We ran DFT (LDA) on Hf2Ni2GeSi3 (Pm) and found that its density of states within about 0.2 eV of the Fermi level is 0.470 states/eV per atom.